DFT results

DFT-LDA gives the neutral Si vacancy (V_Si) (site 2 of 4) in ordered Sn₀.₆Si₀.₄ (space group Cm) (30-atom cell) a mean density of states in a window of roughly ±0.4 eV centred on EF of 0.237 states/eV per atom.

r2SCAN meta-GGA predicts that HfTaSb₂ (hafnium tantalum antimonide) (space group P2₁) has a bulk modulus K of 136 GPa.